Calculated properties

- H atom loss from gaseous ReH4 to form ReH3: B2GP-PLYP-D3(BJ)//ωB97X-D3(BJ) (remark: not checked against measurements; a ground state's spin is unsure) BDE(0 K) 2.80 eV
- gas-phase dissociation Ir(CO)(PMe3) → Ir(PMe3) + CO: B2GP-PLYP-D3(BJ)//ωB97X-D3(BJ) (remark: not checked against measurements) BDE(0 K) 2.41 eV
- gas-phase dissociation c-C5F10 → C5F9 (SMILES F[C]1C(F)(F)C(F)(F)C(F)(F)C1(F)F) + F, parent molecule: decafluorocyclopentane: B2GP-PLYP-D3(BJ)//ωB97X-D3(BJ) (remark: not checked against measurements) BDE(0 K) 4.67 eV
- Cl atom loss from gaseous IrF3Cl to form IrF3: ωB97M-V//ωB97X-D3(BJ) (remark: not checked against measurements) BDE(0 K) 2.78 eV
- gas-phase dissociation nBuSH → nBu + SH, parent molecule: 1-butanethiol: ωB97M-V//ωB97X-D3(BJ) (remark: not checked against measurements) BDE(0 K) 3.15 eV
- gas-phase dissociation WCl5(OMe2) → WCl5 + Me2O: PBE0-D3(BJ)//ωB97X-D3(BJ) (remark: not checked against measurements) BDE(0 K) 0.76 eV
- gas-phase dissociation SiH3(OiPr) → SiH2(OiPr) + H: B2GP-PLYP-D3(BJ)//ωB97X-D3(BJ) (remark: not checked against measurements) BDE(0 K) 3.82 eV
- CF3CH2I → CF3 + CH2I (gas phase), parent molecule: 1,1,1-trifluoro-2-iodoethane: ωB97M-V//ωB97X-D3(BJ) (remark: not checked against measurements) BDE(0 K) 4.18 eV